Calculated properties

| Formula | Symmetry | System | Functional | Remark | Result |
|---|---|---|---|---|---|
| CrFe5Al4 | P4/mmm | +2.25% uniaxial strain along [001], other dimensions held | DFT (PBEsol) | - | largest spin moment on one atom 0.726 μB; uniaxial stress, positive in tension 6.346 GPa |
| Rb2CoF4 | I4/mmm | -2% uniaxial strain along [110] | hybrid DFT (HSE06) | - | largest spin moment on one atom 2.786 μB |
| cubic rubidium molybdenum sulfide Rb4MoS4 | P-43m | - | rSCAN | - | largest spin moment on one atom 1.180 μB |
| FeTeCl7 | P1 | at 8 GPa | TASK | - | largest spin moment on one atom 3.960 μB |
| hexagonal molybdenum rhenium telluride MoReTe4 | P-6m2 | - | hybrid DFT (HSE06) | doubtful: the run may have ended in a false, metastable or unconverged electronic or spin state | largest spin moment on one atom 0.995 μB |
| trigonal potassium molybdenum osmium oxide KMoOsO6 | P312 | - | DFT (r2SCAN) | doubtful: two programs disagree under PBEsol | largest spin moment on one atom 2.062 μB |
| MnF6 | R-3 | - | rVV10 | - | largest spin moment on one atom 0.998 μB |
| monoclinic silver iron iodide AgFeI4 | C2 | - | SOGGA11 | - | largest spin moment on one atom 3.488 μB |
| cubic rubidium chromium hydride Rb3CrH6 | Fm-3m | - | PBEsol+SOC | - | largest spin moment on one atom 2.844 μB; largest orbital moment on one atom, in size 0.018 μB |
| monoclinic manganese vanadium telluride MnV2Te4 | Cm | - | DFT (PBEsol) | doubtful | largest spin moment on one atom 2.963 μB |
| cubic Ir-Co compound IrCo | Pm-3m | - | DFT (PBEsol) | not the ground state | largest spin moment on one atom 1.327 μB |
| monoclinic Mn3FeGe2F12 | C2 | fixed Mn3FeSn2F12 cell | PBE0 | - | largest spin moment on one atom 4.370 μB |
| rhombohedral strontium vanadium fluoride SrVF6 | R-3m | AFM, alternating (10-10) planes | DFT (PBEsol) | - | largest spin moment on one atom 0.930 μB; energy relative to the ferromagnetic start 5.90 meV per V atom |
| monoclinic magnesium vanadium iodide MgVI4 | C2/m | magnetic ordering: UUD | HSE06+D3(BJ) | - | largest spin moment on one atom 2.670 μB; energy relative to the parallel start 9.006 meV per V atom |
| trigonal barium iron tantalum oxide Ba3FeTa2O9 | P-3m1 | under biaxial strain of -1.5% in the (0001) plane | hybrid DFT (HSE06) | - | largest spin moment on one atom 3.701 μB |
| rhombohedral yttrium cobalt tungsten oxide Y2CoWO6 | R-3 | fixed Y2CoCrO6 cell | DFT (r2SCAN) | - | largest spin moment on one atom 1.980 μB |
| trigonal H2Mn2O3 | P-3m1 | fixed H2Zn2O3 cell | MS-B86bl | - | largest spin moment on one atom 4.538 μB |
| BaFeRhO6 | P312 | - | DFT (r2SCAN) | - | largest spin moment on one atom 2.196 μB |
| vanadium dioxide(R) | - | uniaxial ε_[110] = -2.25%, ε_⊥ = 0 | hybrid DFT (HSE06) | - | largest spin moment on one atom 0.891 μB |
| MnAlSn | P4/nmm | spins parallel | DFT (PBEsol) | - | largest spin moment on one atom 2.009 μB; density of states within about 0.4 eV of the Fermi level 0.626 states/eV per atom; spin polarisation near the Fermi level -27.70 % |
| tetragonal GdAgOSe | P4/nmm | - | hybrid DFT (HSE06) | - | largest spin moment on one atom 6.850 μB |
| MnFeF6 | R-3 | - | hybrid DFT (HSE06) | not the ground state | largest spin moment on one atom 4.403 μB |
| monoclinic Mg4MnCd3S4Te4 | Cm | +4.5% uniaxial strain parallel to [010] | AM05 | - | largest spin moment on one atom 4.445 μB |
| tetragonal Pr2Zr2O5S2 | I4/mmm | - | DFT (r2SCAN) | - | largest spin moment on one atom 1.852 μB |
| monoclinic iron bismuth fluoride FeBi2F8 | C2/m | under biaxial strain of +1.5% in the (001) plane | r2SCAN0 | - | largest spin moment on one atom 3.634 μB |
| trigonal hafnium titanium bromide HfTiBr6 | P-31m | - | r2SCAN+D3(BJ) | doubtful: the k-mesh, or the interpolation on it, may be too coarse | largest spin moment on one atom 0.619 μB |
| trigonal CrCdO6I | P-31c | - | hybrid DFT (HSE06) | - | largest spin moment on one atom 2.841 μB |
| orthorhombic silver thallium manganese telluride AgTlMnTe2 | F222 | external pressure of 0.5 GPa | hybrid DFT (HSE06) | - | largest spin moment on one atom 4.428 μB |
| Na2AuCoO4 | Pm | +1% biaxial strain in the (100) plane | DFT (PBEsol) | - | largest spin moment on one atom 1.495 μB; energy relative to the unstrained cell 0.583 meV/atom; mean in-plane stress, positive in tension 0.922 GPa |
| tetragonal strontium lanthanum vanadium oxide SrLaVO4 | I4mm | - | hybrid DFT (HSE06) | - | largest spin moment on one atom 1.575 μB |
| trigonal indium zinc vanadium fluoride InZnVF6 | P312 | AFM, alternating (10-11) planes | hybrid DFT (HSE06) | - | largest spin moment on one atom 1.876 μB |
| monoclinic magnesium yttrium manganese sulfide Mg2Y2MnS6 | C2/m | - | rSCAN | - | largest spin moment on one atom 4.437 μB |